Calculated properties

Q: What does r²SCAN give for CuHgSeCl in Pbam?
A: The energy separation between the two highest valence bands is 0.03 eV.

Q: What does r²SCAN give for YAgOTe in P4/nmm?
A: The energy separation between the two highest valence bands is 0.00 eV.

Q: What does r²SCAN give for Ag3AsSe3 in R3c?
A: The energy separation between the two highest valence bands is 1.19 eV.

Q: What does r2SCAN+rVV10 give for CsTl2VSe4 in I-42m?
A: The energy separation between the two highest valence bands is 0.08 eV.

Task: estimate the r²SCAN result for NaBS2 in R-3c.
Answer: energy separation between the two highest valence bands 0.04 eV

Q: What does r2SCAN+rVV10 give for LaYTe3 in Cmcm?
A: The energy separation between the two highest valence bands is 0.26 eV.

Task: estimate the r²SCAN result for Al(IO3)3 in P63.
Answer: energy separation between the two highest valence bands 0.00 eV

Task: estimate the r2SCAN+rVV10 result for C13H8Cl2N6O2 in P-1.
Answer: energy separation between the two highest valence bands 0.05 eV

Task: estimate the r2SCAN+rVV10 result for AcPtBr in P-3m1.
Answer: energy separation between the two highest valence bands 0.71 eV

Task: estimate the r²SCAN result for LaSbS3 in Pnma.
Answer: energy separation between the two highest valence bands 0.00 eV

Q: What does r²SCAN give for Ca2NdBiO6 in R3?
A: The energy separation between the two highest valence bands is 0.01 eV.

Task: estimate the r2SCAN+rVV10 result for Ba9As4S15 in R3m.
Answer: energy separation between the two highest valence bands 0.00 eV

Task: estimate the r²SCAN result for AgPbBiF6 in P-31c.
Answer: energy separation between the two highest valence bands 0.00 eV

Task: estimate the r²SCAN result for BaEr2ZnO5 in Pnma.
Answer: energy separation between the two highest valence bands 0.00 eV

Q: What does r2SCAN+rVV10 give for RbK3Au2Bi2 in Pm?
A: The energy separation between the two highest valence bands is 0.40 eV.

Task: estimate the r²SCAN result for Li2NdDyO2Se2 in P4mm.
Answer: energy separation between the two highest valence bands 0.00 eV

Q: What does r²SCAN give for Na3Li3In2F12 garnet?
A: The energy separation between the two highest valence bands is 0.00 eV.

Q: What does r2SCAN+rVV10 give for Rb2LiNbSe4 in Fddd?
A: The energy separation between the two highest valence bands is 0.00 eV.

Task: estimate the r2SCAN+rVV10 result for C10H20O3S2 in P-1.
Answer: energy separation between the two highest valence bands 0.06 eV

Task: estimate the r²SCAN result for LiSr2B5O10 in P21/m.
Answer: energy separation between the two highest valence bands 0.00 eV

Q: What does r2SCAN+rVV10 give for C14H10Cl2N4 in C2/c?
A: The energy separation between the two highest valence bands is 0.00 eV.

Task: estimate the r²SCAN result for NaZr2(PO4)3 in R-3c.
Answer: energy separation between the two highest valence bands 0.00 eV

Task: estimate the r2SCAN+rVV10 result for Na2AgRhBr6 in R3.
Answer: energy separation between the two highest valence bands 0.06 eV

Q: What does r²SCAN give for BaNdGaO4 in P212121?
A: The energy separation between the two highest valence bands is 0.00 eV.